| Crystal | Symmetry | Method | Result |
|---|---|---|---|
| cubic LiMg6ScO8 | Fm-3m | r²SCAN+rVV10 | bulk modulus 157 GPa |
| MoSi2-type Zr2Pd | I4/mmm | r²SCAN | formation energy -0.49 eV per atom |